Compound  Symmetry  Case  Method  Remark  Average of the two in-plane principal stresses (tension taken as positive) [GPa]
NaAlSe2  C2/c  +1.6% biaxial strain in the (001) plane, other dimensions held  r2SCAN-L  -  0.595
Ag3As11  Cm  +2% biaxial strain in the (001) plane, other dimensions held  r2SCAN  doubtful: a label or description may not fit the structure that was computed  1.683